Computed values

CsRbCo2Cl8 (space group #2) by HSE06 → calculated band gap 2.58 eV